Simulation summary

Calculations on H3O⁺-assisted cleavage of the Sc–O bond by HF in water for the Sc(OH)2(H2O)-OSc(OH)2(H2O) cluster model of Sc2O3 (explicit solvation by 3 extra waters, 1 molar etchant in preassociated form, bond from metal to entering group formed first) with PBE0-D3(BJ)/SMD//B3LYP-D4 (remark: this method missed its lab check; includes the metal's uptake of water; the metal may hold too few waters; forms with a further bridge, which can be much lower, were left out) yield a Gibbs energy of the reactant complex relative to the separated reactants (25 °C) of -125.8 kJ/mol, a Gibbs energy of the first transition state relative to the separated reactants (Sc-F forms, 25 °C) of -91.8 kJ/mol, a Gibbs energy of the intermediate relative to the separated reactants (with the bond whole and a new group other than water on the metal, 25 °C) of -161.8 kJ/mol, a Gibbs energy of the second transition state relative to the separated reactants (Sc-O breaks, 25 °C) of -112.2 kJ/mol and a Gibbs energy of the product complex relative to the separated reactants (25 °C) of -127.6 kJ/mol.
Calculations on the cleavage of the W–O bond by aqueous OH⁻ in the WO2(OH)-OWO2OH cluster model of WO3 (1 further explicit water, etchant at 1 mol/L, hydrolysis) with ωB97M-V/C-PCM//B3LYP-D4 (remark: this method missed its lab check; includes the metal's uptake of water; the metal may hold too few waters; with so few waters the separated reactants lie too high, so the etchant seems too reactive; forms with a further bridge, which can be much lower, were left out) yield a Gibbs energy of the reactant complex relative to the separated reactants (25 °C) of -133.2 kJ/mol, a Gibbs energy of the transition state relative to the separated reactants (W-O breaks, 25 °C) of -151.0 kJ/mol and a Gibbs energy of the product complex relative to the separated reactants (25 °C) of -144.7 kJ/mol.
Calculations on the aqueous cleavage of the In-O bond of In(OH)2(H2O)-OZn(OH)(H2O)2 (a cluster model of an oxide of In, Ga, Zn or Sn, such as IGZO or ITO) by HCl (3 further explicit waters, etchant at 1 mol/L, its parts already together, a path on which the metal first binds the new group) with LC-ωPBE-D3(BJ)/SMD//B3LYP-D4 (remark: this method missed its lab check; includes the metal's uptake of water; the metal may hold too few waters; forms with a further bridge, which can be much lower, were left out) yield a Gibbs energy of the reactant complex relative to the separated reactants (25 °C) of -57.6 kJ/mol, a Gibbs energy of the first transition state relative to the separated reactants (In-Cl forms, 25 °C) of -44.2 kJ/mol, a Gibbs energy of the first intermediate relative to the separated reactants (with the bond whole and a new group other than water on the metal, 25 °C) of -74.3 kJ/mol, a Gibbs energy of the second transition state relative to the separated reactants (H transfer, 25 °C) of -51.8 kJ/mol, a Gibbs energy of the second intermediate relative to the separated reactants (with the bond whole and a new group other than water on the metal, 25 °C) of -51.0 kJ/mol and a Gibbs energy of the third transition state relative to the separated reactants (In-O breaks, 25 °C) of -47.0 kJ/mol.
Calculations on the aqueous cleavage of the Si-O bond of Si(CH3)3-OSi(OH)3 (a cluster model of a silylated oxide or low-k film) by water (helped by F⁻) (3 further explicit waters, etchant at 1 mol/L, direct path with no adduct) with PBE0-D3(BJ)/SMD//B3LYP-D4 (remark: this method missed its lab check) yield a Gibbs energy of the reactant complex relative to the separated reactants (25 °C) of 5.5 kJ/mol, a Gibbs energy of the transition state relative to the separated reactants (Si-O forms, Si-O breaks and H transfer, 25 °C) of 114.7 kJ/mol and a Gibbs energy of the product complex relative to the separated reactants (25 °C) of 19.7 kJ/mol.
With ωB97M-V/C-PCM//B3LYP-D4, we obtain for the aqueous cleavage of the In-As bond of In(OH)2(H2O)-AsH2 (a cluster model of InAs) by HF2⁻ (3 further explicit waters, etchant at 1 mol/L, a path on which the metal first binds the new group) (remark: this method missed its lab check; includes the metal's uptake of water; the metal may hold too few waters) a Gibbs energy of the reactant complex relative to the separated reactants (25 °C) of -10.3 kJ/mol, a Gibbs energy of the first transition state relative to the separated reactants (In-F forms, 25 °C) of 0.9 kJ/mol, a Gibbs energy of the first intermediate relative to the separated reactants (with the bond whole and a new group other than water on the metal, 25 °C) of -23.9 kJ/mol, a Gibbs energy of the second transition state relative to the separated reactants (H transfer, 25 °C) of 65.3 kJ/mol, a Gibbs energy of the second intermediate relative to the separated reactants (with the bond whole and a new group other than water on the metal, 25 °C) of 22.9 kJ/mol and a Gibbs energy of the third transition state relative to the separated reactants (In-F forms, 25 °C) of 66.4 kJ/mol.
With LC-ωPBE-D3(BJ)/SMD//B3LYP-D4, we obtain for the scission of the Si-N bond of Si(NH2)2(OH)-NHSiH3 (a Si3N4 model cluster) by OH⁻ in aqueous solution (no further explicit waters, etchant at 1 mol/L, associative path) (remark: this method missed its lab check; with so few waters the separated reactants lie too high, so the etchant seems too reactive) a Gibbs energy of the reactant complex relative to the separated reactants (25 °C) of -26.1 kJ/mol, a Gibbs energy of the first transition state relative to the separated reactants (Si-O forms and H transfer, 25 °C) of 38.5 kJ/mol, a Gibbs energy of the intermediate relative to the separated reactants (adduct, 25 °C) of -4.1 kJ/mol, a Gibbs energy of the second transition state relative to the separated reactants (Si-N breaks and H transfer, 25 °C) of 51.5 kJ/mol and a Gibbs energy of the product complex relative to the separated reactants (25 °C) of -36.8 kJ/mol.
Calculations on the hydrolysis of the Si-H bond of SiH(GeH3)F-H (SiGe cluster model) in water (+3 explicit H2O, pure H2O, associative) with PBE0-D3(BJ)/SMD//B3LYP-D4 (remark: this method missed its lab check) yield a Gibbs energy of the reactant complex relative to the separated reactants (25 °C) of 19.5 kJ/mol, a Gibbs energy of the first transition state relative to the separated reactants (Si-O forms and 2 H transfers, 25 °C) of 58.6 kJ/mol, a Gibbs energy of the intermediate relative to the separated reactants (adduct, 25 °C) of 58.4 kJ/mol, a Gibbs energy of the second transition state relative to the separated reactants (Si-H breaks and H transfer, 25 °C) of 64.2 kJ/mol and a Gibbs energy of the product complex relative to the separated reactants (25 °C) of -58.6 kJ/mol.
With PBE0-D3(BJ)/SMD//B3LYP-D4, we obtain for the scission of the Si-N bond of Si(OH)3-NHSiF3 (a Si3N4 model cluster) by HF2⁻ in aqueous solution (3 extra explicit H2O, [etchant] = 1 M, associative pathway) (remark: this method missed its lab check) a Gibbs energy of the reactant complex relative to the separated reactants (25 °C) of 1.0 kJ/mol, a Gibbs energy of the first transition state relative to the separated reactants (Si-F forms and H transfer, 25 °C) of 75.2 kJ/mol, a Gibbs energy of the first intermediate relative to the separated reactants (adduct, 25 °C) of 16.4 kJ/mol, a Gibbs energy of the second transition state relative to the separated reactants (2 H transfers, 25 °C) of 27.3 kJ/mol, a Gibbs energy of the second intermediate relative to the separated reactants (adduct, 25 °C) of 16.6 kJ/mol and a Gibbs energy of the third transition state relative to the separated reactants (2 H transfers, 25 °C) of 44.7 kJ/mol.
Calculations on the cleavage of the Si–O bond by aqueous H2F3⁻ in the SiF3-OSi(OH)3 cluster model of SiO2 (3 extra explicit H2O, [etchant] = 1 M, associative pathway) with r2SCAN-D4/SMD//B3LYP-D4 (remark: this method missed its lab check) yield a Gibbs energy of the reactant complex relative to the separated reactants (25 °C) of -9.6 kJ/mol, a Gibbs energy of the first transition state relative to the separated reactants (Si-F forms, 25 °C) of -4.0 kJ/mol, a Gibbs energy of the first intermediate relative to the separated reactants (adduct, 25 °C) of -37.0 kJ/mol, a Gibbs energy of the second transition state relative to the separated reactants (Si-F forms and H transfer, 25 °C) of -14.2 kJ/mol, a Gibbs energy of the second intermediate relative to the separated reactants (adduct, 25 °C) of -36.7 kJ/mol and a Gibbs energy of the third intermediate relative to the separated reactants (adduct, 25 °C) of -47.2 kJ/mol.
Calculations on the aqueous oxidation of the Ge-Si bond of Ge(OSiH3)2(SiH3)-SiH3 (a cluster model of SiGe under its native oxide) by peracetic acid (3 further explicit waters, etchant at 1 mol/L, multistep oxidation) with r2SCAN-D4/SMD//B3LYP-D4 (remark: this method missed its lab check) yield a Gibbs energy of the reactant complex relative to the separated reactants (25 °C) of 22.8 kJ/mol, a Gibbs energy of the first transition state relative to the separated reactants (Ge-O forms and 3 H transfers, 25 °C) of 52.7 kJ/mol, a Gibbs energy of the first intermediate relative to the separated reactants (adduct, 25 °C) of 50.5 kJ/mol, a Gibbs energy of the second transition state relative to the separated reactants (Si-O forms and Ge-O breaks, 25 °C) of 73.0 kJ/mol, a Gibbs energy of the second intermediate relative to the separated reactants (with the bond whole, 25 °C) of 54.8 kJ/mol and a Gibbs energy of the third transition state relative to the separated reactants (Ge-O forms, Ge-Si breaks, O-O breaks and H transfer, 25 °C) of 44.8 kJ/mol.
Calculations on the aqueous cleavage of the Nb-N bond of NbO(OH)2-NHNbO(OH)2 (a cluster model of the oxidised surface of a nitride of Nb) by H2O2 (keeping its O-O bond) (3 further explicit waters, etchant at 1 mol/L, a path on which the metal first binds the new group) with LC-ωPBE-D3(BJ)/SMD//B3LYP-D4 (remark: this method missed its lab check; includes the metal's uptake of water; the metal may hold too few waters; forms with a further bridge, which can be much lower, were left out) yield a Gibbs energy of the reactant complex relative to the separated reactants (25 °C) of -57.3 kJ/mol, a Gibbs energy of the first transition state relative to the separated reactants (Nb-O forms, 25 °C) of -53.5 kJ/mol, a Gibbs energy of the first intermediate relative to the separated reactants (with the bond whole and a new group other than water on the metal, 25 °C) of -63.4 kJ/mol, a Gibbs energy of the second intermediate relative to the separated reactants (with the bond whole and a new group other than water on the metal, 25 °C) of -45.0 kJ/mol and a Gibbs energy of the product complex relative to the separated reactants (25 °C) of -144.6 kJ/mol.
Calculations on the aqueous cleavage of the Al-O bond of [Al(OH)3-OSi(OH)3]⁻ (a cluster model of a silicate of Al) by H2O2 (keeping its O-O bond) (3 additional explicit water molecules, 1 M etchant, pathway in which the metal first binds the incoming group) with r2SCAN-D4/SMD//B3LYP-D4 (remark: this method missed its lab check; includes the metal's uptake of water; the metal may hold too few waters; forms with a further bridge, which can be much lower, were left out) yield a Gibbs energy of the reactant complex relative to the separated reactants (25 °C) of -14.4 kJ/mol, a Gibbs energy of the first transition state relative to the separated reactants (Al-O forms and 3 H transfers, 25 °C) of 43.0 kJ/mol, a Gibbs energy of the first intermediate relative to the separated reactants (with the bond whole and a new group other than water on the metal, 25 °C) of -4.4 kJ/mol, a Gibbs energy of the second transition state relative to the separated reactants (2 H transfers, 25 °C) of 43.5 kJ/mol, a Gibbs energy of the second intermediate relative to the separated reactants (with the bond whole and a new group other than water on the metal, 25 °C) of 35.6 kJ/mol and a Gibbs energy of the product complex relative to the separated reactants (25 °C) of 14.9 kJ/mol.
Calculations on the oxidation of the Ge–Si bond in the SiGe cluster model GeHF2-SiH3 by HO2⁻ in water (3 more waters included explicitly, 1 mol dm⁻³ etchant, oxidation proceeds stepwise) with ωB97M-V/C-PCM//B3LYP-D4 (remark: this method missed its lab check) yield a Gibbs energy of the reactant complex relative to the separated reactants (25 °C) of 4.2 kJ/mol, a Gibbs energy of the first intermediate relative to the separated reactants (adduct, 25 °C) of -38.1 kJ/mol, a Gibbs energy of the second transition state relative to the separated reactants (Si-O forms, Ge-Si breaks and Ge-O breaks, 25 °C) of 7.4 kJ/mol, a Gibbs energy of the second intermediate relative to the separated reactants (with the bond broken and nothing in its place, 25 °C) of -73.9 kJ/mol, a Gibbs energy of the third transition state relative to the separated reactants (Ge-O forms and O-O breaks, 25 °C) of -22.3 kJ/mol and a Gibbs energy of the product complex relative to the separated reactants (25 °C) of -521.9 kJ/mol.
With ωB97M-V/SMD//B3LYP-D4, we obtain for the aqueous cleavage of the Si-O bond of Si(CH3)3-OSi(OH)3 (a cluster model of a silylated oxide or low-k film) by water (helped by H2PO4⁻) (3 further explicit waters, etchant at 1 mol/L, direct path with no adduct) (remark: this method missed its lab check) a Gibbs energy of the reactant complex relative to the separated reactants (25 °C) of 1.8 kJ/mol, a Gibbs energy of the transition state relative to the separated reactants (Si-O forms, Si-O breaks and 4 H transfers, 25 °C) of 107.5 kJ/mol and a Gibbs energy of the product complex relative to the separated reactants (25 °C) of 14.0 kJ/mol.
With ωB97M-V/C-PCM//B3LYP-D4, we obtain for Al-O bond breaking by HF(aq) in Al2O3 modeled as an Al(OH)F(H2O)-OAl(OH)2(H2O) cluster (3 additional explicit water molecules, 1 M etchant, pathway in which the metal first binds the incoming group) (remark: this method missed its lab check; includes the metal's uptake of water; the metal may hold too few waters; forms with a further bridge, which can be much lower, were left out) a Gibbs energy of the reactant complex relative to the separated reactants (25 °C) of -51.3 kJ/mol, a Gibbs energy of the first transition state relative to the separated reactants (Al-F forms and H transfer, 25 °C) of 6.4 kJ/mol, a Gibbs energy of the intermediate relative to the separated reactants (with the bond whole and a new group other than water on the metal, 25 °C) of -88.6 kJ/mol, a Gibbs energy of the second transition state relative to the separated reactants (Al-O breaks, 25 °C) of -33.6 kJ/mol and a Gibbs energy of the product complex relative to the separated reactants (25 °C) of -70.1 kJ/mol.
Calculations on the aqueous cleavage of the Si-O bond of Si(OH)2-O in the ring Si(OH)2O(Si(OH)2O) (a cluster model of strained SiO2) by H3PO4 (3 further explicit waters, etchant at 1 mol/L, associative path) with PBE0-D3(BJ)/SMD//B3LYP-D4 (remark: this method missed its lab check) yield a Gibbs energy of the reactant complex relative to the separated reactants (25 °C) of 5.1 kJ/mol, a Gibbs energy of the first intermediate relative to the separated reactants (adduct, 25 °C) of -4.8 kJ/mol, a Gibbs energy of the second transition state relative to the separated reactants (H transfer, 25 °C) of -0.7 kJ/mol, a Gibbs energy of the second intermediate relative to the separated reactants (adduct, 25 °C) of 3.5 kJ/mol, a Gibbs energy of the third transition state relative to the separated reactants (Si-O breaks and 3 H transfers, 25 °C) of 7.5 kJ/mol and a Gibbs energy of the product complex relative to the separated reactants (25 °C) of -74.4 kJ/mol.